PBEsol gives the (110) surface of ZnO (F-43m) (8.1 Å film) an ionization energy of 6.0 eV. Experiment gives ZnO (P63mc) an ionisation energy of 7.7 eV (hole-blocking layer, quoted as HOMO level).
PBE+D3(BJ) predicts that a sheet of CdHgCl4 (C2/m) (2 layers) has an ionization energy of 7.6 eV.
PBE+rVV10L predicts that wurtzite HgS(10-10) surface (P63mc) (14.7 Å thin film) has an ionization energy of 5.6 eV. In the lab, HgS (phase not stated) shows an ionisation energy of 5.9 eV (photoelectric threshold).
PBE predicts that ordered Sc0.5Al0.5N(110) surface (P4/mmm) (6.4 Å thin film) has an ionization energy of 3.5 eV.
LDA predicts that a 2D sheet of 1T-SnSSe (3 monolayers) (remark: doubtful) has an ionization energy of 6.5 eV.
r²SCAN gives the (11-20) surface of YScInN3 (P3m1) (5.0 Å film) an ionization energy of 3.6 eV.
PBEsol predicts that wurtzite InSb(11-20) surface (6.9 Å thin film) has an ionization energy of 5.0 eV. In the lab, InSb (F-43m) shows an ionisation energy of 4.8 eV (photoemission threshold).
rev-vdW-DF2 predicts that a 2D sheet of SnSb2Te4 (R-3m) (2 monolayers) has an ionization energy of 4.9 eV.
r2SCAN+rVV10 gives a 2D sheet of Bi2SbAsSeTe5 (Pm) (1L) an ionization energy of 5.2 eV.
PBE+SOC predicts that WZ AlAs(10-10) surface (10.4 Å thin film) has an ionization energy of 5.3 eV. In experiments on AlAs (F-43m), the ionisation energy is 6 eV.
HSE06 predicts that a 2D sheet of WSeS (remark: doubtful) has an ionization energy of 5.4 eV.
LDA predicts that monoclinic ZrO2(001) surface (10.4 Å thin film) has an ionization energy of 7.4 eV.
PBEsol gives ordered Ga0.2Al0.8Sb(100) surface (Imm2) (4.4 Å thin film) an ionization energy of 5.1 eV.
LDA gives zinc-blende CdTe(110) surface (11.4 Å thin film) an ionization energy of 5.4 eV. In the lab, the (110) surface of CdTe (F-43m) shows an ionisation energy of 5.79 eV (single crystal, (110) face, 1x1 surface).
PBEsol gives the (100) surface of CdHgZnTe3 (Imm2) (4.5 Å film) an ionization energy of 5.1 eV.
PBE+D3(BJ) predicts that the (010) surface of Mg2ZnO3 (C2/m) (9.1 Å film) has an ionization energy of 5.3 eV.